NH2N(a) → NH2(a) + N(a) on the Mo(321) facet by harmonic transition-state theory on optB88-vdW//rev-vdW-DF2 (remark: the same calculation in rev-vdW-DF2 missed its lab check on barriers) -> base-10 logarithm of the forward reaction rate constant in s⁻¹ at 200 °C 9.1, base-10 logarithm of the forward reaction rate constant in s⁻¹ at 300 °C 9.9, base-10 logarithm of the forward reaction rate constant in s⁻¹ at 400 °C 10.4, log₁₀(k_−1/s⁻¹), reverse step, per site with θ = 1 for each reacting adsorbate, T = 300 °C -12.0
reaction cyclo[C(C(C)(CH))CHCHC(CH2)CHCH]* → cyclo[C(CC)CHCHC(CH2)CHCH]* + CH* on Ru(0001) by harmonic transition-state theory on optB88-vdW//rev-vdW-DF2 (remark: the same calculation in rev-vdW-DF2 missed its lab check on barriers) -> base-10 logarithm of the forward reaction rate constant in s⁻¹ at 200 °C 4.1, base-10 logarithm of the forward reaction rate constant in s⁻¹ at 300 °C 5.8, base-10 logarithm of the forward reaction rate constant in s⁻¹ at 400 °C 6.9, log₁₀(k_−1/s⁻¹), reverse step, per site with θ = 1 for each reacting adsorbate, T = 300 °C 3.0
adsorbate reaction NH* + O* ⟶ OH* + N* on the (111) surface of rhodium by harmonic transition-state theory on rev-vdW-DF2 (remark: this method missed its lab check on barriers) -> log10 of the site-normalized forward rate constant in s⁻¹ at unit coverages, 200 °C -2.0, log10 of the site-normalized forward rate constant in s⁻¹ at unit coverages, 300 °C 0.7, log10 of the site-normalized forward rate constant in s⁻¹ at unit coverages, 400 °C 2.6, log₁₀(k_−1/s⁻¹), reverse step, per site with θ = 1 for each reacting adsorbate, T = 300 °C 3.3